Compound, Space group, Method, Spectral extent of optical hyperbolicity [eV], Mean interband ε″ (800–2500 nm)
orthorhombic Sr4Cu3Zn, "Pmm2, #25", r2SCAN meta-GGA, 0.00, 30